First-principles data

CoF4 [P21/c]; DFT (r2SCAN); theoretical band gap E$_{g}$ 0.85 eV
orthorhombic GdNbReB$_{6}$ [Pmma]; DFT (r2SCAN); magnetic moment per atom 0.00 μB per atom
rhombohedral Cr$_{2}$SbO$_{3}$(BO$_{3}$) [R3]; hybrid DFT (HSE06); theoretical band gap E$_{g}$ 4.43 eV
monoclinic BaN$_{2}$ [C2/c]; hybrid DFT (HSE06); theoretical band gap E$_{g}$ 0.00 eV
tetragonal Cu$_{6}$SnWS$_{8}$ [P$\bar{4}$m2]; DFT (r2SCAN); heat of formation -0.44 eV atom⁻¹
antifluorite K$_{2}$ReCl$_{6}$ [Fm$\bar{3}$m]; hybrid DFT (HSE06); theoretical band gap E$_{g}$ 2.72 eV
Be2SiON2 [P63mc]; DFT (r2SCAN); volume per atom 7.9 Å³/atom
triclinic Cs$_{2}$NiTe$_{2}$ [P$\bar{1}$]; DFT (r2SCAN); theoretical band gap E$_{g}$ 0.28 eV
LiAgIn2Se4 [P2221]; hybrid DFT (HSE06); theoretical minimum vertical gap between the valence and conduction bands 1.67 eV
ScAgGe [P-62m]; DFT (r2SCAN); magnetic moment per atom 0.00 μB per atom
tetragonal TaNbS [P4/nmm]; r2SCAN+rVV10; heat of formation -0.79 eV atom⁻¹
CsGdZnSe3 [Cmcm]; DFT-PBE; magnetic moment per atom 0.00 μB per atom